Simulation summary

According to MACE-MPA-0 (machine-learned potential), a substitutional S impurity at the Cl site in CuH3NCl in I213 (1 in 8) has a ΔE_sub of 1.60 eV.
According to DFT-r2SCAN, Ti2Mo5CrN8 in P3m1 has an electronic density of states near the Fermi level (within about 0.4 eV) of 0.449 states/eV per atom, a spin polarisation of the electronic states near the Fermi level of 13.41 % and a largest atomic spin magnetic moment of 1.038 μB.
According to DFT-HSE06, the neutral Sb vacancy in ScAg2Sb in P4/mmm (32-atom cell, from the pure elements) (remark: doubtful: it includes the strain energy of another functional's geometry) has a formation energy of 2.69 eV.
According to DFT-r2SCAN, MnZn3Te4 in P-42m has a largest atomic spin magnetic moment of 4.295 μB.